At the DFT-PBEsol level, the tetragonal Zr2Rh(101) surface [#140] (slab thickness = 10.5 Å) shows a surface energy γ of 1.94 J/m2. According to DFT-PBE, the orthorhombic platinum monosilicide(001) surface [#62] (slab thickness = 11.9 Å) (remark: doubtful: it includes the strain energy of another functional's geometry) has a surface energy γ of 1.57 J/m2. According to WC, the B1 indium mononitride(001) surface (slab thickness = 18.6 Å) (remark: doubtful: it includes the strain energy of another functional's geometry) has a surface energy γ of 0.93 J/m2. According to PET-OMAD-S (machine-learned potential), the orthorhombic WIrO4(010) surface [#65] (slab thickness = 13.4 Å) has a surface energy γ of 0.93 J/m2. According to DFT-PBEsol, the (110) surface of TiCrN2 [P4/mmm] (4.2 Å film) has a surface energy γ of 1.35 J/m2. According to DFT-PBEsol, a (100) slab of tetragonal hafnium(IV) silicate (HfSiO4) [#113] (slab thickness = 6.7 Å) has a surface energy γ of 0.90 J/m2. According to EAM (force field), the Ni2In-type Zr2Al(11-20) surface (slab thickness = 9.7 Å) has a surface energy γ of 1.17 J/m2. At the MEAM (force field) level, the (001) surface of Pt2Ni3 [C2/m] (12.6 Å film) shows a surface energy γ of 2.04 J/m2. According to DFT (LDA), the rhombohedral MgZn3O4(11-20) surface [#160] (slab thickness = 8.1 Å) (remark: doubtful: it includes the strain energy of another functional's geometry) has a surface energy γ of 1.30 J/m2. According to DFT (LDA), a (100) slab of orthorhombic hafnium germanate (HfGeO4) [#65] (slab thickness = 12.9 Å) has a surface energy γ of 1.19 J/m2. According to DFT-PBE, the ferroelectric sodium nitrite(110) surface (slab thickness = 11.9 Å) has a surface energy γ of 0.16 J/m2. In the lab, Ta (bcc, Im-3m) shows a mean surface energy of 2.9 J/m² (value for 0 K). At the PET-OMat-S (machine-learned potential) level, the (001) surface of Ta [Pm-3n] (3.3 Å film) shows a surface energy γ of 2.64 J/m2. According to PET-MAD-S 1.6 (machine-learned potential), the orthorhombic HfZrSi4(100) surface [#51] (slab thickness = 5.5 Å) has a surface energy γ of 1.81 J/m2. At the DFT-PBE level, the (010) surface of Ge2BiSbTe5 [Cm] (9.3 Å film) shows a surface energy γ of 0.17 J/m2. At the DFT-r2SCAN level, the tetragonal Pb5S4Se(110) surface [#139] (slab thickness = 11.8 Å) (remark: doubtful: it includes the strain energy of another functional's geometry) shows a surface energy γ of 0.15 J/m2. According to DFT-PBE, the orthorhombic W3GeSi5(100) surface [#42] (slab thickness = 4.6 Å) (remark: doubtful: it includes the strain energy of another functional's geometry) has a surface energy γ of 2.08 J/m2. According to DFT-r2SCAN, the (010) surface of YIn2GaN4 [Cm] (5.4 Å film) has a surface energy γ of 1.37 J/m2. According to MS2, the rhombohedral GaBSb2(11-20) surface [#160] (slab thickness = 4.1 Å) (remark: doubtful: it includes the strain energy of another functional's geometry) has a surface energy γ of 0.47 J/m2. At the DFT (LDA) level, the (0001) surface of C40 VSi2 [P6222] (6.3 Å film) (remark: doubtful: it includes the strain energy of another functional's geometry) shows a surface energy γ of 2.55 J/m2. Experiment gives CdO (Fm-3m) a mean surface energy of 0.5 J/m² (rough surface enthalpy from heat of dissolution of powder, heat of solution calorimetry). At the DFT (LDA) level, the rock-salt cadmium monoxide(001) surface (slab thickness = 9.4 Å) (remark: doubtful: it includes the strain energy of another functional's geometry) shows a surface energy γ of 0.86 J/m2. At the revPBE level, the rhombohedral TlIn(11-20) surface [#166] (slab thickness = 5.2 Å) shows a surface energy γ of 0.28 J/m2. At the PBEsol+D3 level, the (11-20) surface of CuPt-ordered InGaAs2 [R3m] (12.5 Å film) (remark: doubtful: it includes the strain energy of another functional's geometry) shows a surface energy γ of 0.75 J/m2. At the RPBE level, the c-boron nitride(110) surface (slab thickness = 14.0 Å) (remark: doubtful: it includes the strain energy of another functional's geometry) shows a surface energy γ of 2.85 J/m2. Experimentally, TiO2 (rutile, P42/mnm) has a mean surface energy of 2.2 J/m² (anhydrous surface). At the MACE-MPA-0 (machine-learned potential) level, a (001) slab of orthorhombic titanium(IV) oxide (TiO2) [#62] (slab thickness = 18.1 Å) shows a surface energy γ of 0.84 J/m2.